First-principles data

With DFT (r2SCAN), we obtain for Ag2GaSe2S in Cc a g(EF) of 0.61 per eV per atom.